FeCo2Ni2 (space group R3m), -1.5% (0001) biaxial strain by GGA-PBEsol => total magnetic moment per atom 1.33 μ_B/atom
LaCeCu2Sn2 (space group P-6m2) by MACE-MPA-0 (machine-learned potential) => cell volume per atom 24.4 Å³ per atom